Computed values

Crystal & System & Functional & Energy relative to the unstrained cell [meV/atom] & Mean in-plane stress, positive in tension [GPa] \\
\hline
rhombohedral germanium(II) telluride & -2.4% biaxial strain parallel to (0001) & PBEsol & 10.20 & -2.613 \\